Computed values

Q: What does LAK on r2SCAN geometries give for an In atom (neighbours O at 2.14, 2.16, 2.17 and 2.27 Å; H at 1.79 Å; nearest metal Ga at 2.98 Å; 1.79 Å from the defect) at an O vacancy holding two H (charge +2; as one H on metal and a hydroxyl; the missing O was bonded to 2 In and 1 Zn; nearest metals In at 1.9 Å, Zn at 2.3 Å, In at 2.6 Å, Ga at 2.9 Å and Ga at 3.3 Å) in amorphous In-Ga-Zn oxide (In:Ga:Zn = 3:2:1) (remark: such values missed their lab check, which had only other elements; a learned potential made the glass)?
A: The QCC C_Q for In-115 is -220 MHz and the electric field gradient asymmetry parameter is 0.78.

Q: What does PBEsol ΔSCF on r2SCAN geometries give for a pair made of Sn at the Ga position and a Ga-site vacancy (SnGa–VGa) in wurtzite gallium nitride (charge -2, atom: Sn with 4 N at 1.96 to 2.13 Å, part of the defect) (remark: such values missed their lab check, which had only other elements)?
A: The Sn 3d core-level shift with respect to Sn_Ga in the +1 charge state is -1.38 eV.

Task: estimate the r2SCAN+rVV10 result for anatase-type TiO2 containing 1 oxygen vacancy and 2 Ti-site Al for every 16 formula units (lowest arrangement found, stress-free, space group P2/m) (remark: not checked against measurements; its symmetry isn't settled).
Answer: average Ti–ligand bond length 1.933 angstrom, d_min of Ti bonds 1.772 angstrom, effective CN of Ti atoms 5.8, maximum displacement of titanium atoms from their ideal sites 0.28 angstrom, average Al–ligand bond length 1.855 angstrom and d_min of Al bonds 1.818 angstrom

Q: What does B2GP-PLYP-D3(BJ)//ωB97X-D3(BJ) give for the gas-phase dissociative ionization e⁻ + Ta(SiMe3)F4 → Ta(SiMe3)F3 + F⁺ + 2 e⁻ (remark: not checked against measurements)?
A: The thermodynamic threshold (T = 0 K) is 23.52 eV.